First-principles data

Compound & Space group & Case & expt. & Theory & Remark & Surface energy [J/m^2] \\
\hline
SiC & Pnnm, #58 & (901)-oriented surface & SiC (hexagonal, P63mc): mean surface energy 3 J/m² & DFT (r2SCAN) & - & 2.77 \\
FeIr$_{8}$ & I4/mmm, #139 & (301)-oriented surface & - & DFT (r2SCAN) & - & 2.43 \\
Bi$_{8}$TiF$_{6}$ & P1, #1 & (101)-oriented surface & - & DFT (r2SCAN) & perhaps lowered by a distortion & 0.13 \\
AgSi$_{2}$As$_{3}$ & Cmc2$_{1}$, #36 & (100)-oriented surface & - & DFT (r2SCAN) & - & 0.48 \\
La2Nb12W3O37 & C2/m & (20-1) surface & - & DFT (r2SCAN) & - & 0.89 \\
Ru$_{2}$MnGe & Fm-3m, #225 & (111)-oriented surface & - & DFT (r2SCAN) & - & 2.73 \\
CsBaSb & Pnma, #62 & (201)-oriented surface & - & DFT (r2SCAN) & - & 0.33 \\
Tc3N & P-6m2 & (0001) surface & - & DFT (r2SCAN) & - & 1.82 \\
kagome-staircase Ni$_{3}$V$_{2}$O$_{8}$ & - & (131)-oriented surface & - & r2SCAN+U & - & 1.12 \\
Ta$_{3}$WS$_{8}$ & Imm2, #44 & (010)-oriented surface & - & r2SCAN+rVV10 & - & 0.20 \\
Ba$_{2}$LaGaO$_{5}$ & P2$_{1}$/c, #14 & (100)-oriented surface & - & DFT (r2SCAN) & - & 0.88 \\
Ta8MoGa2Sn & P42/mmc & (101) surface & - & DFT (r2SCAN) & - & 2.30 \\
Cs$_{2}$GeCl$_{2}$F$_{2}$ & Pnma, #62 & (111)-oriented surface & - & r2SCAN+rVV10 & perhaps lowered by a distortion & 0.19 \\
ScMnCo$_{4}$Al$_{2}$ & R-3m, #166 & (10-11)-oriented surface & - & DFT (r2SCAN) & - & 2.07 \\
Li2ScAlS4 & C2, no. 5 & (22-1) face & - & DFT (r2SCAN) & - & 0.44 \\
GdMnFeO$_{5}$ & Pbam, #55 & (201)-oriented surface & - & DFT (r2SCAN) & - & 1.21 \\
LaYSn$_{2}$O$_{7}$ & Imma, #74 & (213)-oriented surface & - & DFT (r2SCAN) & - & 1.49 \\
Tl2TiSi3O9 & P63/m & (10-11) surface & - & DFT (r2SCAN) & - & 1.13 \\
MgPt$_{2}$Be$_{2}$ & P4$_{2}$/mnm, #136 & (110)-oriented surface & - & DFT (PBEsol) & - & 1.75 \\
Hg$_{3}$SeS$_{2}$ & P4$_{2}$/mnm, #136 & (102)-oriented surface & - & r2SCAN+rVV10 & perhaps lowered by a distortion & 0.25 \\
PdBi & P6$_{3}$/mmc, #194 & (20-21)-oriented surface & - & DFT (r2SCAN) & perhaps lowered by a distortion & 0.69 \\
Cr$_{4}$Al & R-3m, #166 & (10-14)-oriented surface & - & DFT (r2SCAN) & - & 2.25 \\
HfZr & P-6m2, #187 & (20-23)-oriented surface & - & DFT (r2SCAN) & - & 1.94 \\
Li3Ag2Zn4 & P-3m1 & (01-13) surface & - & DFT (r2SCAN) & - & 0.95 \\